Ru2Sc in Fd-3m | r2SCAN | site moments (Sc): -0.07 μB | site moments (Ru): 0.20 μB
AuLuEuTe3 in P2_1/m | r²SCAN+rVV10 | site moments (Eu): 6.88 μB
V2Li6OF11 in P1 | r²SCAN+U | site moments (O): -0.13 μB
Pd4Ag3SrO12 in Im-3 | r2SCAN | site moments (Pd): 0.08 μB
CoCaTl2F6 in R-3m | r²SCAN+U | site moments (Co): 2.66 μB
SnPuNaCl6 in P-31c | r²SCAN+rVV10 | site moments (Pu): 4.71 μB
CoV3(PO4)6 in P1 | r²SCAN+U | site moments (Co): 3.11 μB
PuMgCa2O6 in P2_1/c | r2SCAN | site moments (Pu): 2.02 μB
SnNbLa in P4/nmm | r2SCAN | site moments (La): 0.24 μB | site moments (Nb): -0.03 μB
Li3CeP2 in P-3m1 | r2SCAN | site moments (Ce): 0.98 μB
PuULiSe4 in Imma | r²SCAN+rVV10 | site moments (U): 2.06 μB | site moments (Pu): 4.77 μB
ZrRh2Pt8 in C2/m | r2SCAN | site moments (Zr): -0.03 μB | site moments (Rh): 0.62 μB
VRb6P4 in P6_3mc | r²SCAN+rVV10 | site moments (V): -0.23 μB
CuNi5Co2 in Immm | r2SCAN | site moments (Co): 2.00 μB
YGdN2 in R-3m | r2SCAN | site moments (Gd): 6.92 μB | site moments (N): -0.06 μB
IrMnSrSi2 in I-4m2 | r2SCAN | site moments (Sr): -0.03 μB | site moments (Mn): 3.03 μB | site moments (Ir): -0.09 μB | site moments (Si): -0.09 μB